DFT results

SiO2 film on the Si(110) substrate, Si atom (bonded to 3 Si at 2.36 to 2.51 Å; 2.1 Å from the defect's centre; 4.4 Å into the Si from the interface) at a Si vacancy (charge 0; 4.8 Å into the Si from the interface) in a stack by r²SCAN ΔSCF on HSE06 geometries (remark: atoms' shifts narrowly missed their lab check; one small model of the interface; the frozen core made Si's shifts 12% too large in test molecules) → Si 2p XPS chemical shift from the mean binding energy inside the defect-free silicon 0.20 eV
diamond cubic Si (space group Fd-3m), B on Si's site next to interstitial O, charge -1, atom: Si with 1 O at 1.62 Å, 1 B at 2.03 Å and 2 Si at 2.38 Å, 1.6 Å from the defect by r²SCAN ΔSCF (remark: such values missed their lab check; one k-point can split like atoms by about 0.3 eV; the frozen core may make Si's shifts 10 to 20% too large) → ΔBE(Si 2p) vs. defect-free bulk 0.23 eV, initial-state Si 2p binding-energy shift with respect to the pristine crystal -0.12 eV, core-hole screening component of the silicon 2p XPS chemical shift vs. the defect-free crystal 0.35 eV
SiO2 on 4H-SiC(11-20), Si atom (bonded to 3 O at 1.62 to 1.63 Å and 1 Si at 2.46 Å; 1.3 Å from the defect's centre; 4.5 Å into the amorphous SiO2 from the interface) at an O vacancy (charge 0; 4.0 Å into the amorphous SiO2 from the interface) in a stack by r²SCAN ΔSCF on HSE06 geometries (remark: atoms' shifts narrowly missed their lab check; one small model of the interface; the frozen core made Si's shifts 12% too large in test molecules; includes this model's interface dipole) → Si 2p BE shift (reference: mean peak position inside defect-free 4H-SiC) 1.77 eV
α-quartz silicon(IV) oxide, magnesium substituting for silicon, charge -2, atom: Si with 4 O at 1.55 to 1.65 Å, 3.1 Å from the defect by r²SCAN ΔSCF (remark: such values missed their lab check; the frozen core may make Si's shifts 10 to 20% too large) → ΔBE(Si 2p) vs. defect-free bulk -2.62 eV, initial-state Si 2p binding-energy shift with respect to the pristine crystal -2.60 eV, core-hole screening component of the silicon 2p XPS chemical shift vs. the defect-free crystal -0.02 eV
film of HfO2 on SiO2-covered Si(001), Si atom (bonded to 1 P at 2.27 Å and 3 Si at 2.32 to 2.35 Å; bonded to the added P; 2.0 Å into the Si from the Si/SiO2 interface at the channel's upper face) at a Si dangling bond (backed by two Si and one O) with P in place of the Si (charge 0; 0.5 Å into the Si from the Si/SiO2 interface at the channel's upper face) in a stack by PBEsol ΔSCF on HSE06 geometries (remark: atoms' shifts narrowly missed their lab check; one small model of the interface; the frozen core made Si's shifts 12% too large in test molecules) → Si 2p chemical shift relative to the same atom in the absence of the defect 0.29 eV, ΔE_B^initial(Si 2p) vs. the same atom without the defect 0.33 eV, ΔE_B^final(Si 2p), screening term only, vs. the same atom without the defect -0.04 eV